Computed values

At the r2SCAN+rVV10 on rescaled r2SCAN geometries level, S at a vacancy trap on the Mo sublattice of trimolybdenum silicide in Pm3̄n (S next to 6 Mo and 3 Si, including the vacancy's formation, S taken from H2S with release of H2, removed Mo referred to the pure element) (remark: not checked against measurements) shows a heat of solution without zero-point correction of 2.19 eV and an impurity solution energy after r2SCAN zero-point correction of 2.10 eV.

At the r2SCAN level, a carbon–arsenic defect pair (Cᵢ–As_Si) in 4H-silicon carbide (in its lowest form at each charge) (remark: the spin is unsure; the pair may not be bound; not checked against measurements) shows a minimum principal component of the elastic dipole tensor, charge state +1, Fermi level at the valence band maximum (positive for expansion) of 13.8 eV, a P2 (principal elastic dipole components ordered P1 ≤ P2 ≤ P3, positive = expansive), q = +1, EF = E_VBM of 15.7 eV and a most positive principal value of the elastic dipole tensor for charge state +1, Fermi level pinned at the VBM (positive for an expansive defect) of 36.3 eV.

At the r2SCAN+rVV10 level, a beryllium substitutional on bismuth in rhombohedral bismuth(III) selenide shows a Bader charge on Be for defect charge state q = -1 of 1.63 e.

At the HSE06-D3(BJ)//r2SCAN+rVV10 level, the ligand transfer O* + COCl2 → O-COCl* + Cl*, which hands Cl to a top Hf atom (originally bonded to 6 O) on m-HfO₂(1̄11), clean surface (1.31 nm² cell) (remark: not checked against measurements; a lower path may exist; the saddle may be that of another motion) shows an activation energy Ea, referenced to the adsorbed state of 0.16 eV, a transition state energy with respect to the separated reactants of -0.72 eV, a reverse activation energy of 2.33 eV and an overall activation barrier (maximum energy increase from any state to a subsequent one) of 0.16 eV.

At the rev-vdW-DF2//r2SCAN+rVV10 level, the reaction 1/2 F2(g) → F(surface) on O-precovered W(110) (θ_O = 0.5 ML, 2×1, threefold hollows) after F adsorption to a coverage of 7.1 nm⁻² (1.13 nm² cell) (remark: r2SCAN+rVV10 missed its lab check; a rebuilt layer, which a real surface needn't reach) shows a ΔEr averaged over coverage from 0 to this value of -3.63 eV and a mean reaction energy between 3.5 nm⁻² and this coverage of -3.51 eV.

At the rev-vdW-DF2 level, Ta(CH₃)₃Cl₂ adsorbed on the Si-terminated (101̄2) face of TaSi₂ after preadsorption of 3.9 N(CH₃)₂ species per nm² (1.53 nm² cell) shows a d_max(Ta-C) within the adsorbate of 2.15 Å and an adsorbate Ta–Cl bond length of 2.33 Å.

According to rev-vdW-DF2 with HSE06 band edges, an antimony substitutional on aluminum in InAlP₂ in P4̄m2 (with the pure elements as reservoirs) (remark: not checked against measurements) has a formation energy for EF in the middle of the band gap of 3.04 eV and an energetically most favorable charge state, Fermi level halfway between VBM and CBM of 0.00 e.

At the rev-vdW-DF2 level, the reaction Ni(CH2CHCH2)(Cp)* → Ni(CH2CHCH2)* + (Cp)* on Si-terminated NiSi2(111) precovered with 7.8 Cl per nm² (1.15 nm² cell) (remark: the surface itself rearranges; the layer rearranges into a higher form than its reference, and a lower one may exist; DFT didn't follow the whole path) shows a length of the breaking Ni-C bond in the transition state of 2.70 Å, a magnitude of the imaginary frequency at the transition state in the rigid-slab approximation of 47 1/cm, a Bader charge on the adsorbate in the transition state (net) of -0.49 e and a ΔE_ZPE‡ for the forward reaction of -0.09 eV.

At the r2SCAN molecular dynamics level, one impact of a neutral 5 eV Cl atom on fluorine-terminated silicon (100) in the 2×1 reconstruction (one F at each end of every dimer) (incident along the normal, aimed at a point 0.1 Å from the highest Si atom, on a line that passes 0.59 Å from F 1.5 Å above the top and 0.10 Å from Si at the top, slab at 0 K, depths below the host's highest atom, negative above it) (remark: one trajectory, not a mean) shows a projectile depth after 1.3 fs of -4.70 Å, a projectile depth after 13.2 fs of -4.07 Å, a projectile depth after 25.4 fs of -3.44 Å, a projectile depth after 35.5 fs of -3.01 Å, a projectile depth after 42.6 fs of -2.80 Å and a projectile depth after 67.6 fs of -2.31 Å.

According to r2SCAN, the tellurium self-interstitial in zincblende cadmium telluride in F4̄3m (net spin 0 μB at charge +2 and 1 μB at charge +1) (remark: the same atoms are lower as another defect; one vibration describes it poorly; one charge would lose its carrier to a band; from an extrapolated curve; such values missed their lab check) has a S (q = +2, from the q = +1 geometry) of 94.

At the r2SCAN+rVV10 level, one CH4 molecule in amorphous GeS2 (at one cell's lowest site, centred 2.98 Å from the nearest atom of the undisturbed glass, closest contact H to S 2.77 Å, at rest) (remark: a learned potential made the glass) shows a net Bader charge on the molecule of -0.03 e, a maximum intramolecular bond length d_max of 1.094 Å, a maximum host-atom displacement of 0.60 Å and a strain energy stored in the glass of 0.11 eV.

According to rev-vdW-DF2//r2SCAN+rVV10, the reaction AsH2C(CH3)3(g) → AsHC(CH3)3* + H* (dissociative adsorption; AsHC(CH3)3 goes to the Ge atom and H to the Sn atom) at neighbouring atoms of two dimers in one row (bare Ge and bare Sn) on 2×1 reconstruction of the clean Ge(001) surface (2.56 nm² cell) (remark: r2SCAN+rVV10 missed its lab check on barriers) has an Ea (relative to the adsorbed state) of 0.72 eV, an ETS relative to separated reactants of -0.27 eV and a reverse activation energy of 0.64 eV.

According to PBEsol ΔSCF on r2SCAN+rVV10 geometries, a surface C atom (bonded to 3 H, and to Si of the adsorbate; 1.0 Å below the adsorbate-free surface's top heavy atom) beside reacted SiH2 (turned into CH5Si (with CH3 from the slab, on Si)) on α-cristobalite SiO2(101) with 2.4 OSiMe3 and 2.4 OH per nm² (coverage 0.61 per nm²) (remark: its lab check passed, but had no case like this; one of several forms of this termination; other products may be lower) has a C 1s binding energy (referenced to the vacuum level of the adsorbate-free surface, calibrated to one measured line) of 288.86 eV.

According to ωB97M-V//r2SCAN+rVV10, Hf(NMe2)4 adsorbed on AlN(10-10), with one F on each top Al and one H on each top N (coverage 1.08 per nm², intact) (remark: not checked against measurements) has an Ead (negative values indicate attraction to the surface) of -1.26 eV.

At the HSE06 level, Cr on Ga's site in Ga7AlAs8 in F-43m (an ordered alloy, on the 4a site with 4 As neighbours at a mean 2.46 Å) (remark: this method missed its lab check on levels) shows a ZPL of the conduction-band-to-defect transition (initial charge state 0) of 0.82 eV, a reorganisation energy λ for electron capture by a centre of charge 0 of 0.12 eV, an average phonon energy ⟨ħω⟩ for electron trapping at a defect of charge 0 of 24 meV, a S (Huang–Rhys, lower bound) for e⁻ capture at q = 0 of 5.1, a classical barrier height Eb for radiationless electron capture at defect charge 0 of 0.97 eV and a photoluminescence peak energy for radiative recombination of a conduction-band electron with the defect in charge state 0 of 0.69 eV.

At the harmonic transition-state theory on RPBE//rev-vdW-DF2 level, the step Al(C₂H₅)Cl* → AlCl* + C₂H₅* on the θ phase of CuAl₂, (101) facet, Al/Cu-terminated shows a log10 of the forward rate constant in s⁻¹ at 200 °C of 3.2, a log10 of the forward rate constant in s⁻¹ at 300 °C of 4.8, a log10 of the forward rate constant in s⁻¹ at 400 °C of 6.0 and a log10 of the site-normalized backward rate constant in s⁻¹ at unit coverages, 300 °C of 4.3.

At the ωB97X-D3(BJ) level, the product complex of the gas-phase ligand exchange MoH(O)2Br + AlH3 → MoH2(O)2 + AlH2Br (singlet) shows an Al–Br distance (bond formed in the reaction) of 2.58 Å and a MBO(Al–Br) for the bond formed during the reaction of 0.42.

At the optB88-vdW//rev-vdW-DF2 level, the cleavage of CH₃OH* into CH₂OH* and H* on the (101̄5) face of ruthenium predosed with 1.2 chd per square nanometre (1.69 nm² cell, chd: 1,3-cyclohexadiene) (remark: the same calculation in rev-vdW-DF2 missed its lab check on clean surfaces' barriers) shows an Ea from the adsorbed reactant of 0.67 eV and an activation energy of the reverse reaction from the separately adsorbed products of 0.90 eV.

At the B3LYP-D4/C-PCM level, the Si(OH)F₂-OSiH₃ cluster (model of SiO₂) at the intermediate of its aqueous Si-O bond cleavage by water (no further explicit waters, etchant at 1 mol/L, associative path; at this point: adduct) shows a distance between the central Si and the leaving O of 1.629 Å.

According to LDA on r2SCAN+rVV10 geometries, a freestanding (001)-oriented monoclinic ZrO₂ (P21/c) thin film with a thickness of 6 cation layers (2×1 cell, bare, doped with 2 Gd for Zr and 1 O vacancy per 54 Å² cell, dopants in the second cation layer) (remark: not checked against measurements; includes a lasting rearrangement of the host) has a ΔE_sol (host + bixbyite Gd₂O₃ → doped host + monoclinic ZrO₂) of -0.195 eV per Gd and an E_vac offset change vs. undoped film (dopant-side face − far face) of -0.49 eV.

According to DD-r2SCAN, a zirconium–calcium defect pair (Zr_Ga–Ca_Ga) in monoclinic gallium(III) oxide (in its lowest form at each charge) (remark: not checked against measurements) has a (+1/0) donor level above the valence band of 1.25 eV, a pressure coefficient of the (+1/0) transition level relative to the valence band maximum of -6 meV/GPa and a ∂(E_CBM − ε(+1/0))/∂P of 51 meV/GPa.

At the RPBE//rev-vdW-DF2 level, H₂O₂* → 2 OH* on Cl-precovered Mo(110) (8.9 Cl/nm²) (1.12 nm² cell) (remark: an adsorbed state may be short-lived; only a state on top of the layer, and a chemisorbed one may have been missed; the barrier may be too high, as the path starts above the reactants' lowest state; the layer rearranges into a higher form than its reference, and a lower one may exist; the saddle is mainly another motion than the bond's breaking; the reactant is unbound in this method, so this means little) shows an Ea from the adsorbed reactant of 1.34 eV.

According to RPBE//rev-vdW-DF2, adsorbed SiH₃SiHSiH₃ on dmap-precovered (1.9 nm⁻²) Ni/Si-terminated NiSi(111) (1.54 nm² cell, dmap: 1-dimethylamino-2-propoxide) (remark: the same calculation in rev-vdW-DF2 missed its lab check on clean surfaces; the layer has a lower arrangement that the search missed) has a ΔE_form (ref. SiH₄(g) and H₂(g)) of 0.22 eV.

According to HSE06, a tin substitutional on phosphorus in 3C-gallium(III) phosphide (net spin 1 μB at charge 0 and 0 μB at charge -1) (remark: from an extrapolated curve; such barriers missed their lab check, and real ones can be far lower) has a classical electron trapping barrier from configuration-coordinate potential energy curves, defect charge 0 before capture of 1.74 eV and a classical barrier for hole capture at charge state -1 (configuration-coordinate diagram) of 0.23 eV.

At the RPBE//rev-vdW-DF2 level, the reaction CH3CH2I* → C2H5* + I* on Cu(111) (remark: not checked against measurements) shows a ΔEr (each adsorbed species calculated separately) of -0.43 eV.

According to ωB97X-D3(BJ), gaseous Cr(CO)5(NH3) (name: amminepentacarbonylchromium) has a net atomic charge of chromium in the Hirshfeld scheme of 0.20 e, a lowest CO ligand charge (Hirshfeld) of -0.13 e, a highest Hirshfeld charge on any carbonyl ligand of -0.07 e and a Hirshfeld charge on the NH3 ligand of 0.23 e.

At the r2SCAN+rVV10 level, the reaction NH3 → NH2* + H* (dissociative adsorption) on bare Ni(111) surface (0.83 nm² cell) (remark: this method missed its lab check on barriers) shows an Ea (relative to the adsorbed state) of 1.28 eV, an ETS relative to separated reactants of 0.23 eV and a reverse activation energy of 1.29 eV.

At the DD-r2SCAN level, Ti on Zr's site in monoclinic ZrO2 in P21/c (net spin 1 μB at charge +1 and 0 μB at charge 0) (remark: the same atoms are lower as another defect; the host itself traps this carrier about as well) shows a (+1/0) donor level above the valence band of 0.85 eV and a (+1/0) donor level below the conduction band of 5.16 eV.

At the ωB97M-V/C-PCM//B3LYP-D4 level, the aqueous oxidation of the Si-Si bond of SiH(OSiH3)2-SiH3 (a cluster model of silicon's native oxide) by H2O2 with HF (3 further explicit waters, etchant at 1 mol/L, its parts already together, one-step oxidation) (remark: this method missed its lab check) shows a free energy of the pre-reaction complex with respect to the isolated reactants at 25 °C of 39.0 kJ mol⁻¹, an activation Gibbs energy ΔG‡ with respect to separated reactants, 2 Si–O bonds forming as Si–Si and O–O bonds break, with 4 H transfers, 25 °C of 122.7 kJ mol⁻¹ and a free energy of the product complex with respect to the isolated reactants at 25 °C of -524.7 kJ mol⁻¹.

According to HSE06+rVV10 on r2SCAN+rVV10 geometries, Au single atom on free-standing 1L 1H-MoS₂ with an opposite-face S divacancy at minimum separation, at 4% biaxial tensile strain (where it lands, in a periodic sheet of 79 atoms) has an absolute HOMO level on the vacuum scale, atom side of -6.00 eV and a LUMO level, with the atom-side vacuum level as zero of -4.89 eV.

According to LDA, La/P co-doped tetragonal Hf₀.₅Zr₀.₅O₂ (P42/nmc) with 9.38% La and 9.38% P on the cation sites (stress-free, one quasi-random Hf13Zr13La3P3O64 cell) (remark: not checked against measurements; the tetragonal cell is distorted, and is tetragonal only on average) has a smallest of the three pseudocubic lattice parameters of 5.086 Å, an intermediate pseudocubic lattice constant of 5.104 Å and a pseudocubic long-axis length of 5.142 Å.

At the HSE06 level, interstitial C near the interface of Al2O3 on 4H-SiC(0001) (1.7 Å into the amorphous Al2O3 from interface 2, the C face, (000-1), of 4H-SiC against Al2O3, bonded to 1 Al + 2 O at charge 0, bonded to 2 Al + 1 O at charge -4) (remark: one site in one model; the glass itself may hold the carrier; includes a wider rearrangement of the stack; involves a charge that breaks a bond of the interface's own; the defect moves or rebonds away from this site; not converged with the cell's size; this method missed its lab check) shows a (-2/-4) charge transition level above the VBM of 4H-SiC of 2.62 eV, an ε(-2/-4) relative to the conduction band minimum of 4H-SiC, measured downward of 0.51 eV, a thermodynamic charge-state transition energy (-2/-4) measured from the valence band top of amorphous Al₂O₃ of 4.92 eV and a thermodynamic transition level (-2/-4), energy below the conduction band minimum of amorphous Al₂O₃ of 0.52 eV.